- Sr4C26O3(CO3) in P321: r²SCAN+rVV10 net moment 0.0 μB per atom
- BaLaHf2N4 in P4mm, no. 99: r²SCAN net moment 0.0 μB per atom